First-principles data

2H-molybdenum disulfide, O–Se defect pair (O_S–Se_S), 2H, measured lattice constants, charge state 0, point group C1
functional: r²SCAN
interatomic distance d_O–Mo from the defect O, averaged over 3 adjacent Mo atoms: 2.062 Å
total spin moment m_spin: 0 μ_B